Computed values

Au2Ag3In5Bi2 [Cm]
functional: DFT (r2SCAN)
near-Fermi-level density of states (DOS, window half-width ≈ 0.4 eV): 0.344 states/eV per atom